First-principles data

| crystal | system | method | remark | segregation energy from its most stable form, off the lattice sites beside an empty Si site, in bulk NiSi2 (negative if bound) (most stable site) [eV] |
|---|---|---|---|---|
| C substitution for Si at the Si-terminated NiSi2(111) ∥ N-terminated TiN(111) CSL interface | one solute atom per 0.88 nm², matched at 7:12 surface cells, rotated by 10.9°, TiN strained by -2.8% and -2.8% | RPBE | not checked against measurements; an idealized interface, with no sites tried inside the TiN; the solute relaxes over 1 Å off that site | -1.38 |